First-principles data

formula, symmetry, functional, incompressibility [GPa]
WLi2OF5, "Cm, monoclinic", PBEsol, 60
GeSiS2Se2, "C2, monoclinic", PBEsol, 22
NiCu2SiO4, "P2/m, monoclinic", PBEsol, 187
KRbO, "F-43m, cubic", LDA, 36
PbKSeI, "R3m, rhombohedral", PBEsol, 25
MgTiPtPd, F-43m, PET-OMat-S (machine-learned potential), 138
Ni5V, "P4/mmm, tetragonal", MACE-MPA-0 (machine-learned potential), 200
NiPdSi4, "R-3m, rhombohedral", PBEsol, 149
AlFeMn, "P4/nmm, tetragonal", PBEsol, 179
Sn3Pb7, "C2/m, monoclinic", r2SCAN, 46
Lu2Cu2S2TeSe, Cm, PBEsol, 60
VWC2, "P-6, hexagonal", PET-OMat-S (machine-learned potential), 299